Calculated properties

## LiCuPO3F (space group Pnma, no. 62)
HSE06 hybrid DFT results
calculated least direct gap: 4.55 eV
density: 2.43 g/cm³
energy above competing phases: 125 meV/atom

## ZnSeBr4 (space group I-4, no. 82)
HSE06 hybrid DFT results
calculated least direct gap: 2.98 eV
calculated band gap with spin-orbit coupling: 2.89 eV